Ag2InZr (110) in Fm-3m (film 9.5 angstroms in thickness) was studied in HSE06 (remark: doubtful: it includes the strain energy of another functional's geometry), where its surface energy equals 1.2 J/m2.

Se substituting for Al in MgAl2O4 in I41/amd (1 in 8) was studied in HSEsol, where its calculated widest gap near the Fermi level equals 1.985 eV, its calculated gap between filled and empty levels equals 1.985 eV, its net spin moment of the cell equals 1 μB and its largest spin moment on one atom equals 0.450 μB.

Within r²SCAN, a neutral Sn vacancy defect (7-fold site) in Ni3Sn7 in Im-3m (40-atom supercell) (remark: doubtful) is found to have a density of states within about 0.4 eV of the Fermi level of 0.532 states/eV per atom.

Within HSE06, CoFe3Ni in P4mm (remark: doubtful: it includes the strain energy of another functional's geometry) is found to have an energy of formation of 0.0 eV/atom.

A neutral As vacancy defect (6-fold site) in As4K7Ta in Pmn21 (24-atom supercell) was studied in revTPSS, where its net spin moment of the cell equals 1 μB and its largest spin moment on one atom equals 0.187 μB.

CoHfSi (100) in I4/mmm (film 7.4 angstroms in thickness) was studied in HSE06 (remark: doubtful: it includes the strain energy of another functional's geometry), where its surface energy equals 2.6 J/m2.

A neutral F vacancy defect in F6SrZn2 in P-31m (27-atom supercell, referenced to the pure elements) was studied in r²SCAN+D4, where its defect formation energy equals 5.9 eV.

Within vdW-DF-cx, a Sb atom occupying a vanadium lattice site in C15 TaV2 in Fd-3m (1 out of 16) (remark: doubtful: it includes the strain energy of another functional's geometry) is found to have a substitution energy of -0.3 eV.

An As atom occupying a Ge lattice site (5-fold site) in CaGe2PdPt in Cmme (1 out of 12) was studied in r²SCAN, where its substitution energy equals -0.3 eV.

MgO8V2Zn2 in C2/m was studied in PET-OMAD-S+D3(BJ) (machine-learned potential), where its bulk modulus equals 133 GPa.

A neutral N vacancy defect (site 2 of 3) in Hf4N5Sc in R-3m (30-atom supercell, referenced to the pure elements) was studied in HSE06 (remark: doubtful: it includes the strain energy of another functional's geometry), where its defect formation energy equals 3.4 eV.

AlCu7 (11-20) in R-3m (film 3.9 angstroms in thickness) was studied in PET-OMat-S (machine-learned potential), where its surface energy equals 1.6 J/m2.